Relaxed structures from a DFT study of the aqueous oxidation of the Si-H bond of Si(OH)-H on an edge of a ten-atom cage cut from silicon and capped with H, as on a (100) face (a cluster model of silicon) by H2O2 with NH3; 3 further explicit waters, its parts already together, multistep oxidation

They can include metastable forms and fragments. Learned potentials proposed many of the starting structures.

The reactants' complex (27 H, 1 N, 6 O and 10 Si atoms, singlet), relaxed in B3LYP-D4 in a continuum of water:
44
pbc="F F F"
O -0.185 -0.138 1.642
Si -0.083 1.192 0.719
H -0.189 2.45 1.528
Si 1.982 1.277 -0.42
Si 2.156 3.211 -1.739
Si 0.429 3.256 -3.326
Si 0.604 1.362 -4.702
Si 0.433 -0.585 -3.401
Si 2.171 -0.595 -1.822
Si -1.65 -0.58 -2.318
Si -1.802 1.28 -0.895
Si -1.635 3.218 -2.21
O -1.814 -0.206 4.417
O -2.173 -0.749 3.127
N -0.012 -2.721 0.914
O 0.088 -2.043 5.041
O 1.808 -0.905 3.221
O -1.584 -3.427 3.19
H -1.397 -0.454 2.52
H 3.114 1.257 0.557
H 2.073 4.426 -0.879
H 3.474 3.248 -2.435
H 0.534 4.491 -4.158
H -0.477 1.381 -5.728
H 1.909 1.381 -5.421
H 0.543 -1.783 -4.285
H 3.48 -0.594 -2.536
H 2.107 -1.848 -1.018
H -2.735 -0.559 -3.339
H -1.806 -1.839 -1.534
H -3.142 1.263 -0.232
H -1.757 4.432 -1.353
H -2.742 3.265 -3.207
H -1.125 -0.853 4.74
H -0.057 -1.67 1.099
H 0.961 -3.04 0.945
H -0.405 -2.94 -0.006
H -0.565 -3.197 1.656
H -0.349 -2.755 4.533
H 0.777 -1.684 4.426
H 1.091 -0.537 2.626
H 2.249 -0.13 3.6
H -2.329 -4.04 3.28
H -1.972 -2.517 3.185

The products' complex (27 H, 1 N, 6 O and 10 Si atoms, singlet), relaxed in B3LYP-D4 in a continuum of water:
44
pbc="F F F"
O 2.132 0.313 0.347
Si 0.472 0.118 0.37
H 0.537 0.663 3.087
Si 0.172 -2.221 0.227
Si 1.282 -3.044 -1.669
Si 0.427 -2.026 -3.605
Si -1.861 -2.527 -3.774
Si -2.998 -1.703 -1.892
Si -2.109 -2.729 0.023
Si -2.703 0.624 -1.793
Si -0.421 1.124 -1.581
Si 0.683 0.305 -3.481
O 0.139 3.397 1.782
O -0.201 0.77 1.68
N 1.067 0.654 4.023
O 3.577 1.865 3.445
O -2.743 0.583 2.445
O 2.703 2.92 1.066
H 1.183 -0.309 4.353
H 0.712 -2.899 1.445
H 1.119 -4.522 -1.786
H 2.743 -2.767 -1.564
H 1.139 -2.553 -4.806
H -2.423 -1.914 -5.011
H -2.052 -4.001 -3.876
H -4.45 -2.029 -2.008
H -2.315 -4.202 -0.071
H -2.849 -2.26 1.231
H -3.468 1.178 -0.641
H -3.271 1.229 -3.032
H -0.259 2.61 -1.53
H 0.146 0.916 -4.731
H 2.134 0.64 -3.414
H -0.073 2.416 1.736
H 0.543 1.181 4.727
H -0.426 3.812 1.113
H 2.007 1.093 3.889
H 2.44 1.237 0.51
H 3.84 2.569 4.057
H 3.355 2.328 2.601
H -3.051 -0.302 2.201
H -1.798 0.618 2.123
H 1.788 3.252 1.267
H 3.129 3.595 0.516

An intermediate (27 H, 1 N, 6 O and 10 Si atoms, singlet), relaxed in B3LYP-D4 in a continuum of water:
44
pbc="F F F"
O 1.654 1.196 1.663
Si 0.684 -0.156 0.97
H 0.577 -0.681 2.354
Si 2.29 -1.086 -0.491
Si 3.491 0.613 -1.582
Si 2.028 2.011 -2.776
Si 0.943 0.722 -4.41
Si -0.297 -0.973 -3.361
Si 1.191 -2.328 -2.151
Si -1.892 0.076 -1.994
Si -0.798 1.238 -0.273
Si 0.424 2.942 -1.332
O -0.613 -1.489 0.495
O -0.298 -2.756 1.15
N -2.987 -1.009 1.764
O 0.021 2.144 3.605
O -1.798 0.147 4.058
O -0.993 -2.599 3.968
H 1.997 1.886 1.078
H 3.287 -1.965 0.195
H 4.492 0.046 -2.532
H 4.247 1.435 -0.592
H 2.801 3.106 -3.435
H 0.042 1.584 -5.226
H 1.953 0.131 -5.333
H -0.982 -1.791 -4.407
H 2.164 -2.913 -3.12
H 0.449 -3.481 -1.561
H -2.665 1.019 -2.856
H -2.87 -0.918 -1.47
H -1.825 1.884 0.603
H -0.474 3.845 -2.106
H 1.126 3.783 -0.318
H -2.12 -1.228 1.197
H -0.285 -3.38 0.403
H -2.685 -0.5 2.625
H -3.458 -1.879 2.032
H -3.635 -0.432 1.22
H -0.421 2.93 3.25
H 0.66 1.866 2.894
H -2.324 0.428 4.821
H -1.148 0.879 3.894
H -0.759 -2.705 3.026
H -1.195 -1.645 4.06
